As2Te2Se [P21] / rev-vdW-DF2 / ρ 5.64 g/cc / energy relative to the most stable decomposition products 71 meV atom⁻¹